Within r²SCAN, F13 K1 Sb4 [I$\bar{4}$] (remark: signs depend on the cell's orientation) is found to have an electrons' part of the Pockels coefficient (r63) of -0.08 pm/V, an electrons' part of the Pockels coefficient (r13) of -0.13 pm/V, an electrons' part of the Pockels coefficient (r51) of -0.13 pm/V and an electrons' part of the Pockels coefficient (r41) of -0.08 pm/V.
P2 Se6 Tb1 Tl1 [P2$_1$] was studied in r2SCAN and r2SCAN+rVV10 (remark: signs depend on the cell's orientation), where its electrons' part of the Pockels coefficient (r22) equals -2.85 pm/V, its electrons' part of the Pockels coefficient (r61) equals -0.27 pm/V, its electrons' part of the Pockels coefficient (r43) equals -0.78 pm/V, its electrons' part of the Pockels coefficient (r12) equals -0.27 pm/V, its electrons' part of the Pockels coefficient (r63) equals 0.15 pm/V and its electrons' part of the Pockels coefficient (r32) equals -0.76 pm/V.
Within r²SCAN, B3 K1 O9 Sr4 [Ama2] (remark: signs depend on the cell's orientation) is found to have an electrons' part of the Pockels coefficient (r42) of 0.35 pm/V, an electrons' part of the Pockels coefficient (r23) of 0.37 pm/V, an electrons' part of the Pockels coefficient (r51) of -0.11 pm/V, an electrons' part of the Pockels coefficient (r13) of -0.12 pm/V and an electrons' part of the Pockels coefficient (r33) of -0.09 pm/V.
SrO3 [Aea2] was studied in r²SCAN (remark: signs depend on the cell's orientation), where its electrons' part of the Pockels coefficient (r33) equals 1.84 pm/V, its electrons' part of the Pockels coefficient (r51) equals -0.28 pm/V, its electrons' part of the Pockels coefficient (r42) equals -0.83 pm/V, its electrons' part of the Pockels coefficient (r23) equals -0.76 pm/V and its electrons' part of the Pockels coefficient (r13) equals -0.27 pm/V.
Within r²SCAN, F1 La1 Te1 [P$\bar{6}$m2] (remark: signs depend on the cell's orientation) is found to have an electrons' part of the Pockels coefficient (r22) of -4.92 pm/V.
CaAg2SiS4 [I222] was studied in r²SCAN (remark: signs depend on the cell's orientation), where its electrons' part of the Pockels coefficient (r63) equals 0.28 pm/V, its electrons' part of the Pockels coefficient (r41) equals 0.29 pm/V and its electrons' part of the Pockels coefficient (r52) equals 0.24 pm/V.
Within r²SCAN, Ba1 Ca1 Ga4 O8 [Imm2] (remark: signs depend on the cell's orientation) is found to have an electrons' part of the Pockels coefficient (r51) of -0.20 pm/V, an electrons' part of the Pockels coefficient (r13) of -0.21 pm/V, an electrons' part of the Pockels coefficient (r33) of 0.57 pm/V, an electrons' part of the Pockels coefficient (r42) of -0.36 pm/V and an electrons' part of the Pockels coefficient (r23) of -0.35 pm/V.
lanthanum trifluoride [P6$_3$cm] was studied in r²SCAN (remark: signs depend on the cell's orientation), where its electrons' part of the Pockels coefficient (r33) equals -0.03 pm/V, its electrons' part of the Pockels coefficient (r51) equals 0.03 pm/V and its electrons' part of the Pockels coefficient (r13) equals 0.03 pm/V.